Computed values

Compound & Space group & Case & Theory & Remark & Result \\
\hline
corundum (Al₂O₃) & - & Si–Y defect pair (Si_{Al}–Y_{Al}), charge 0, spin 1/2, about C3 symmetry, nucleus: O with 1 Si at 1.71 Å and 3 Al at 1.90 to 2.11 Å, 1.71 Å from the atom with the most spin, mean of 3 alike & DD-PBE0 on HSE06 geometries & this charge is never the stable one & ¹⁷O Fermi contact term -41.3 MHz; A_dip(¹⁷O) (A∥ = A_iso + 2A_dip) -5.22 MHz; net spin within the atom's Voronoi cell 0.030 electrons \\
cubic Y₂O₃ & Ia3̄ & Al–H defect pair (Al_{Y}–Hᵢ), charge +2, spin 1/2, on the Y site with 6 O at a mean 2.28 Å, about C1 symmetry, nucleus: O with 4 Y at 2.23 to 2.38 Å, 2.75 Å from the atom with the most spin & DD-PBE0 on HSE06 geometries & - & ¹⁷O Fermi contact term -14.4 MHz; A_dip(¹⁷O) (A∥ = A_iso + 2A_dip) -12.0 MHz; net spin within the atom's Voronoi cell 0.067 electrons \\
beta-Ga₂O₃ & C2/m & Mo replacing Ga, charge +2, spin 1/2, on the Ga site with 6 O at a mean 2.00 Å, about Cs symmetry, nucleus: O with 2 Ga at 1.89 to 2.07 Å and 1 Mo at 1.91 Å, 1.91 Å from the atom with the most spin, mean of 2 alike & r2SCAN on HSE06 geometries & in a test radical the isotropic part was over 25% off the all-electron value & ¹⁷O Fermi contact term -3.00 MHz; A_dip(¹⁷O) (A∥ = A_iso + 2A_dip) -7.95 MHz \\
MgO & Fm-3m & N on O's site next to N on O's site, charge +2, spin 1, about D2h symmetry, nucleus: O with 6 Mg at 2.06 to 2.17 Å, 3.41 Å from the atom with the most spin, mean of 8 alike & DD-PBE0 on HSE06 geometries & - & ¹⁷O Fermi contact term -0.34 MHz; A_dip(¹⁷O) (A∥ = A_iso + 2A_dip) -0.40 MHz; e²qQ/h for ¹⁷O -0.81 MHz; net spin within the atom's Voronoi cell 0.003 electrons \\
HfZrO₄ & Pc & Pt replacing Hf, polar orthorhombic phase, Hf and Zr in alternate (001) planes, charge -1, spin 1/2, about C1 symmetry, nucleus: O with 1 Pt at 2.07 Å, 1 Hf at 2.17 Å and 2 Zr at 2.18 to 2.27 Å, 2.07 Å from the atom with the most spin & DD-PBE0 on HSE06 geometries & - & ¹⁷O Fermi contact term -11.6 MHz; A_dip(¹⁷O) (A∥ = A_iso + 2A_dip) -3.16 MHz; e²qQ/h for ¹⁷O -4.08 MHz; net spin within the atom's Voronoi cell 0.014 electrons \\
α-quartz SiO₂ & P3₂21 & S–vacancy defect pair (S_{O}–V_{Si}), charge -1, spin 1/2, about C1 symmetry, nucleus: O with 1 Si at 1.58 Å, 2.22 Å from the atom with the most spin & r2SCAN on HSE06 geometries & this charge is never the stable one; in a test radical the isotropic part was over 25% off the all-electron value & ¹⁷O Fermi contact term -147 MHz; A_dip(¹⁷O) (A∥ = A_iso + 2A_dip) -45.2 MHz \\
m-HfO₂ & - & C–Zr defect pair (C_{O}–Zr_{Hf}), charge +3, spin 1/2, on the O site with 3 Hf at a mean 2.08 Å, about C1 symmetry, nucleus: O with 4 Hf at 2.12 to 2.28 Å, 2.52 Å from the atom with the most spin & PBEsol on HSE06 geometries & - & ¹⁷O Fermi contact term -11.6 MHz; A_dip(¹⁷O) (A∥ = A_iso + 2A_dip) -3.46 MHz; e²qQ/h for ¹⁷O -1.00 MHz; net spin within the atom's Voronoi cell 0.027 electrons \\
monoclinic ZrO2 & P21/c & C on O's site next to C on O's site, charge -1, spin 1/2, on the O site with 4 Zr at a mean 2.21 Å and the O site with 3 Zr at a mean 2.09 Å, about C1 symmetry, nucleus: O with 3 Zr at 2.03 to 2.16 Å, 2.99 Å from the atom with the most spin & r2SCAN on HSE06 geometries & this charge is never the stable one; in a test radical the isotropic part was over 25% off the all-electron value & ¹⁷O Fermi contact term -6.27 MHz; A_dip(¹⁷O) (A∥ = A_iso + 2A_dip) -3.45 MHz \\